Computed values

SrBi2Nb2O9 (Cmc21), (011) surface; r2SCAN+rVV10 (remark: perhaps lowered by a distortion); surface formation energy: 1.22 J m-2
Pb4Zr3TeO13(21-31) slab (R3m, No. 160); r2SCAN+rVV10 (remark: may be polar); surface formation energy: 1.27 J m-2
MgZnS2 (Pna21), (120) surface; r2SCAN+rVV10; surface formation energy: 0.67 J m-2
Si3C(111) slab (P-4m2, No. 115); r²SCAN; surface formation energy: 1.10 J m-2
Sc2InO(061) slab (Cmcm, No. 63); r²SCAN; surface formation energy: 1.23 J m-2
AgInSiS4 (I-4), (101) surface; r2SCAN+rVV10 (remark: may be polar); surface formation energy: 0.64 J m-2
NaSi2N3 (Cmc21), (110) surface; r²SCAN; surface formation energy: 1.56 J m-2
Y3Au3Sb4(411) slab (I-43d, No. 220); r²SCAN (remark: perhaps lowered by a distortion); surface formation energy: 0.97 J m-2
InSbTe3(10-14) slab (R3m, No. 160); r2SCAN+rVV10; surface formation energy: 0.38 J m-2
Hf5Si4(102) slab (P41212, No. 92); r²SCAN; surface formation energy: 2.17 J m-2
Cd2ZnSe2S(310) slab (Cmc21, No. 36); r2SCAN+rVV10; surface formation energy: 0.48 J m-2
CdZn2O3(22-1) slab (Cc, No. 9); r²SCAN (remark: may be polar); surface formation energy: 1.31 J m-2
SrLaMgTaO6(112) slab (P21, No. 4); r²SCAN; surface formation energy: 1.35 J m-2
La3BiO6 (R-3), (11-23) surface; r²SCAN; surface formation energy: 0.74 J m-2
Ti8Al4CN3(0001) slab (P-3m1, No. 164); r²SCAN; surface formation energy: 2.28 J m-2
Ba6Cd2Zn (Fmmm), (153) surface; r²SCAN; surface formation energy: 0.41 J m-2